K$_2$PdCdHgCl$_8$ in Cm / MACE-MPA-0 (machine-learned potential) (remark: doubtful: the cell and its end members may not have kept one structure) / mixing energy relative to K$_2$PdHg$_2$Cl$_8$ and K$_2$PdCd$_2$Cl$_8$ in the C2/m structure: 6.059 meV atom⁻¹